Calculated properties

Q: What does MS1 give for a neutral vacancy on the magnesium sublattice in MgZnSSe (P63mc, no. 186) (32-atom cell, from the pure elements) (remark: doubtful: it includes the strain energy of another functional's geometry)?
A: The defect formation enthalpy ΔH_f is 5.8 eV.

Task: estimate the hybrid DFT (HSE06) result for a neutral vacancy on the vanadium sublattice in V2W2CN3 (Fmm2, no. 42) (24-atom cell, from the pure elements) (remark: doubtful: it includes the strain energy of another functional's geometry).
Answer: defect formation enthalpy ΔH_f 4.6 eV

Q: What does r2SCAN+SOC give for a neutral vacancy on the gallium sublattice (site 1 of 3) in Ba2Pd3Ga4Sn (C222, no. 21) (30-atom cell, from the pure elements) (remark: doubtful: it includes the strain energy of another functional's geometry)?
A: The defect formation enthalpy ΔH_f is 1.2 eV.

Task: estimate the PET-MAD-S 1.6 (machine-learned potential) result for a neutral vacancy on the bismuth sublattice in Ba5BiAs2 (I4/mcm, no. 140) (32-atom cell, from the pure elements).
Answer: defect formation enthalpy ΔH_f 4.0 eV

Q: What does r2SCAN+SOC give for a neutral vacancy on the bismuth sublattice in Ba2Cu3BiO6 (P4/mmm, no. 123) (48-atom cell, from the pure elements) (remark: doubtful: it includes the strain energy of another functional's geometry)?
A: The defect formation enthalpy ΔH_f is 3.4 eV.

Task: estimate the DFT-PBEsol result for a neutral indium antisite on the titanium site (11-fold site) in Ti5InGa2 (I4/mcm, no. 140) (32-atom cell, from the pure elements).
Answer: defect formation enthalpy ΔH_f 0.5 eV

Q: What does r2SCAN-L give for a neutral Ca-on-Mg antisite (14-fold site) in CaMg8Al4 (C2/m) (26-atom cell, from the pure elements) (remark: doubtful: it includes the strain energy of another functional's geometry)?
A: The defect formation enthalpy ΔH_f is -0.1 eV.

Task: estimate the DFT (LDA) result for a neutral vacancy on the aluminum sublattice (site 6 of 6) in Al6PAs3Sb2 (P3m1, no. 156) (48-atom cell, from the pure elements) (remark: doubtful: it includes the strain energy of another functional's geometry).
Answer: defect formation enthalpy ΔH_f 2.1 eV